{"compound": "La4MgIr", "space_group": "F-43m", "system": "r2SCAN lattice parameters and atomic positions", "method": "r²SCAN + Boltzmann transport with a constant mean free path", "remark": "this method missed its lab check; the bands' parts of the mean Hall coefficient nearly cancel, so unequal scattering could change even its sign", "1/(e·abs(mean R_H)) at 295 K [×10²² cm⁻³]": 1.10, "Hall mobility per nm of mean free path at 295 K [cm2/V·s]": 1.27}
{"compound": "hexacoordinate site on the (100) face of ScF3", "system": "reaction Sc* + 3 F* + 3 HCl(g) → Sc vacancy + ScCl3(g) + 3 HF(g) at a top Sc atom (originally bonded to 6 F), 1.62 nm^2 surface supercell", "method": "ωB97M-V//r²SCAN+rVV10", "remark": "r2SCAN+rVV10 missed its lab check on which materials etch; includes a rearrangement of the surface; the vacancy's form may be peculiar to r2SCAN+rVV10", "energy of the overall reaction per atom removed [eV]": 5.00}
{"compound": "gas-phase ion-pair formation e⁻ + GeMe3Br → GeMe3⁺ + Br⁻ + e⁻", "method": "CCSD(T)//ωB97X-D3(BJ)", "remark": "not checked against measurements", "0 K thermochemical threshold energy [eV]": 6.95}
{"compound": "bare Ir(111)", "system": "surface Ir atom (bonded to 9 Ir, and to N and Si of the adsorbate; level with the adsorbate-free surface's top heavy atom) beside reacted trisilylamine (split into H3NSi3 (on Ir) and 6 × H (on Ir)), coverage 0.98 per nm²", "method": "r²SCAN on r²SCAN+rVV10 geometries", "remark": "other products may be lower", "ground-state Bader charge of Ir [e]": 0.00, "net Bader charge of the core-ionized iridium atom, core-hole charge included [e]": -0.15}
{"compound": "α-cristobalite SiO2(101) surface with 4.9 single silanols/nm²", "system": "etch step (*O)2SiF2 + CH2F2(g) → (*O)SiF3 + *OCH2F (CH2F2 breaking the Si-O back bond; once the site has reacted with 1 HF), supercell cross-section 1.63 nm²", "method": "RPBE//r²SCAN+rVV10", "remark": "r2SCAN+rVV10 missed its lab check on barriers", "E(TS) − E(adsorbed reactants) [eV]": 2.57, "ΔE_TS vs. isolated reactants [eV]": 2.64, "ΔE‡_rev [eV]": 2.00, "overall E_a (max. rise from any state to a later state) [eV]": 2.64}
{"compound": "t-zirconia", "system": "W_Zr", "method": "hybrid DFT (HSE06)", "nearest-neighbour W–O distance, charge state +2 [Å]": 1.82, "displacement of W from the lattice site in charge state +2 [Å]": 0.21, "nearest-neighbour W–O distance, charge state +1 [Å]": 1.86, "displacement of W from the lattice site in charge state +1 [Å]": 0.18, "nearest-neighbour W–O distance, charge state 0 [Å]": 2.02, "displacement of W from the lattice site in charge state 0 [Å]": 0.00}
{"compound": "Ta2O5 glass", "system": "reaction Ta-O + H2O → Ta-OH + H-O of one molecule with one Ta-O bond, mean of representative bonds, n = 3", "method": "r²SCAN+rVV10", "remark": "this method missed its lab check on reaction energies; a learned potential made the glass; the search is unsure in glasses with a metal; at some sites the attacked bond doesn't fully break", "energy change on reaction, starting from the free gas and the gas-free glass (negative when favoured) [eV]": 0.07}
{"compound": "gas-phase dissociation Hf(OtBu)3 → Hf(OtBu)2 + OtBu", "method": "PBE0-D3(BJ)//ωB97X-D3(BJ)", "remark": "not checked against measurements", "bond dissociation energy D_0 [eV]": 4.97}
{"compound": "aqueous cleavage of the Si-O bond of Si(CH3)(OH)2-OSiH3 (a cluster model of a low-k organosilicate) by NH2OH (by its O)", "system": "plus 3 explicit H2O, etchant conc. 1 M, proceeding associatively", "method": "PBE0-D3(BJ)/SMD//B3LYP-D4", "remark": "this method missed its lab check", "Gibbs free energy of the reactant complex relative to the separated reactants at 25 °C [kJ mol⁻¹]": 13.5, "G(TS1) − G(separated reactants) for Si–O formation at 25 °C [kJ mol⁻¹]": 55.5, "ΔG(INT) vs. separated reactants (adduct, 25 °C) [kJ mol⁻¹]": 51.7, "ΔG(isolated reactants → transition state 2) for cleavage of the Si–O bond at 25 °C [kJ mol⁻¹]": 95.3, "free energy of the product complex with respect to the isolated reactants at 25 °C [kJ mol⁻¹]": 36.2}
{"compound": "amorphous HfO2 with 6.7 OH/nm²", "system": "MoO2Cl2 adsorbed on a full inhibitor layer of acetylacetone (enol) (bound by Hacac + OH* → C5H7O2* + H2O; 3.3 per nm²), A = 1.19 nm², P = 10 Pa", "method": "transition-state theory on HSE06-D3(BJ)//r²SCAN+rVV10", "remark": "not checked against measurements; one patch of a glass that a learned potential made; with estimated vibrations", "log10 θ_mol,eq (fractional, non-reactive) at 400 °C": -7.5}
{"compound": "OH adsorbed on hydroxylated rutile SnO2(110), with 4.7 terminal OH and 4.7 bridging OH per nm²", "system": "non-dissociative adsorption, θ = 0.78 nm⁻²", "method": "HSE06-D3//r²SCAN+rVV10", "remark": "not checked against measurements; depends on the slab's thickness; at best metastable, as a reacted form is lower in r2SCAN+rVV10", "E_ad (negative values indicate attraction to the surface) [eV]": -0.35}
{"compound": "tetragonal polymorph of ZrO2 (P42/nmc) with tellurium replacing 3.12% of the host cations", "system": "σ = 0, single SQS configuration, Zr31TeO64", "method": "r²SCAN+rVV10", "effective coordination of Te atoms": 4.8, "mean Te bond length [Å]": 2.083, "effective coordination of Zr atoms": 6.6, "mean Zr bond length [Å]": 2.154, "effective coordination of O atoms": 3.3, "mean O bond length [Å]": 2.152}
{"compound": "amorphous Al2O3 with 7.2 OH per nm²", "system": "reaction O-H* + MoO2Br2 → O-MoO2Br* + HBr at a full inhibitor layer of (dimethylamino)trimethylsilane (bound by SiMe3(NMe2) + H* → SiC3H9* + C2H7N; 2.7 per nm²), less one molecule per cell,, 1.11 nm² cell, gas at 10 Pa", "method": "transition-state theory on optB88-vdW//r²SCAN+rVV10", "remark": "not checked against measurements; one patch of a glass that a learned potential made; the slab has a lower form; with estimated vibrations", "E_a(from adsorbed state, 400 °C) in the Arrhenius rate law [eV]": 0.63, "log k (base 10, k in s⁻¹) for the surface reaction from the adsorbed state at 400 °C": 8.5, "log10 of the back-reaction rate constant in s⁻¹ at 400 °C": 12.0, "Arrhenius activation energy of the gaseous product's desorption step, 400 °C [eV]": 0.37, "lg(k_des/s⁻¹) for gaseous product desorption, T = 400 °C": 12.0, "log10 of the reactive sticking probability at 400 °C": 0.0}
{"compound": "Ti-site co-substituted SrTiO3 perovskite (1 In + 1 Ta, 4-f.u. cell)", "system": "lowest-energy configuration found, zero stress, space group P1, pseudocubic axes with a ≤ b ≤ c", "method": "PBEsol on r²SCAN+rVV10 geometries", "remark": "not checked against measurements", "site-averaged aa component of the In Born effective charge tensor [e]": 3.92, "site-averaged b-axis Born effective charge of indium [e]": 3.92, "mean Z*_cc(In) [e]": 4.20, "site-averaged aa component of the Ta Born effective charge tensor [e]": 6.56, "site-averaged b-axis Born effective charge of tantalum [e]": 6.56, "mean Z*_cc(Ta) [e]": 7.83}
{"compound": "yttrium-doped wurtzite Ga0.75Sc0.25N (8.33% of cation sites)", "system": "single-domain, fully relaxed Ga32Sc12Y4N48 supercell, one special quasi-random structure", "method": "DFT-PBEsol", "remark": "the same calculation in r2SCAN+rVV10 missed its lab check", "d33 [pm/V]": 16.0, "d31 [pm/V]": -6.1, "d15 [pm/V]": -4.1, "effective thin-film piezoelectric constant d33,f, clamped in plane, along c [pm/V]": 9.25}
{"compound": "Rh2P", "space_group": "Fm-3m", "system": "r2SCAN structure", "method": "r²SCAN + Boltzmann transport with a constant mean free path", "remark": "this method missed its lab check", "295 K ordinary Hall coeff. (low field, − for electrons, + for holes) [×10⁻¹⁰ m³/C]": 2.45}
{"compound": "e + TaOBr → O + TaBr+ + 2e (dissociative ionization, gas phase)", "method": "ωB97M-V//ωB97X-D3(BJ)", "remark": "not checked against measurements; a ground state's spin is unsure", "0 K thermochemical threshold energy [eV]": 15.24}
{"compound": "hydrogen atom transfer from adsorbed 1,3-cyclohexadiene to the Mo(111) surface to leave the adsorbed CH2CHCHCHCHCH ring", "system": "chd: 1,3-cyclohexadiene", "method": "RPBE//rev-vdW-DF2", "E_a from the adsorbed reactant [eV]": 0.35, "E_TS − E(gas-phase reactant) [eV]": -0.60}
{"compound": "O vacancy near the amorphous SiO2/amorphous InGaZnO4 interface (model 2)", "system": "in the amorphous SiO2, 5.7 Å away from interface 1", "method": "HISS", "remark": "one site in one model; a metastable level in HSE06; the same calculation in HSE06 missed its lab check", "thermodynamic charge-state transition energy (+2/+1) measured from the valence band top of amorphous InGaZnO4 [eV]": 3.36, "thermodynamic charge-state transition energy (+1/0) measured from the valence band top of amorphous InGaZnO4 [eV]": 0.85}
{"compound": "the aqueous cleavage of the Ge-O bond of GeH3-OH by HF with H3O⁺", "system": "3 further explicit waters, etchant at 1 mol/L, its parts already together, associative path", "method": "B3LYP-D4/C-PCM", "remark": "this method missed its lab check; rough, as its top isn't a saddle", "Gibbs energy change at 25 °C on going from the structure at the foot of the ωB97M-V barrier to the one at its top [kJ mol⁻¹]": 8.0}
{"compound": "Ca–Fe pair (neutral atoms, isolated)", "system": "lowest-energy state found, ratio of the interatomic potential to the unscreened nuclear repulsion", "method": "scalar-relativistic r²SCAN", "remark": "not checked against measurements", "screening function at an interatomic distance of 1.8 Å": 0.000108, "screening function at an interatomic distance of 2 Å": -2.03e-05, "screening function at an interatomic distance of 2.2 Å": -0.000151}
{"compound": "otherwise adsorbate-free In0.5Ga0.5As(110) surface", "system": "reaction CH3* + H* → CH4(g) (recombinative desorption) at two bonded surface atoms (Ga-CH3 and As-H), periodic surface cell, 1.46 nm²", "method": "rev-vdW-DF2//r²SCAN+rVV10", "remark": "r2SCAN+rVV10 missed its lab check on barriers; a higher saddle may lie on the way; one random arrangement of the alloy", "barrier height [eV]": 1.40, "ΔE‡_rev (adsorbed products) [eV]": 1.89}
{"compound": "short-circuited Pt(001)/PbTiO3(001)/Pt(001) capacitor with a tetragonal P4mm film", "system": "17 cation planes thick, ending in TiO2, fcc Pt strained to fit the film, abrupt single-domain model, with Zr in place of all the outermost cations at its top interface, at the top electrode", "method": "LDA on r²SCAN+rVV10 geometries", "remark": "the same calculation in r2SCAN+rVV10 missed its lab check; a band edge is near the Fermi level in r2SCAN+rVV10, so carriers may spill into the film; includes any change in the interface's bonding", "Φ_n(P away from electrode) − Φ_n(P toward electrode) [eV]": -1.13}
{"compound": "atomic Al adsorbed on Al/Co-terminated CoAl(110)", "method": "optB88-vdW//rev-vdW-DF2", "remark": "the same calculation in rev-vdW-DF2 missed its lab check", "formation energy relative to the Al bulk phase [eV]": -0.60}